First-principles data

With r2SCAN, we obtain for 1.56 at.% V-substituted Si (Fd-3m, impurity density 7.7×10²⁰ cm⁻³) (neutral dopants in a periodic supercell, undoped r2SCAN lattice parameters, without SOC) (remark: not checked against measurements; its carriers are neither clearly free nor bound; the valence band edge is ill-defined) a mean energy of the majority-spin V d level in the conduction band (above the valence band edge) of 1.34 eV, a bottom of the majority-spin V d level in the conduction band (above the valence band edge) of 1.04 eV, a top of the majority-spin V d level in the conduction band (above the valence band edge) of 1.73 eV, a filling of the majority-spin V d level in the conduction band of 0.0 % and a share on V of the majority-spin V d level in the conduction band of 45 %.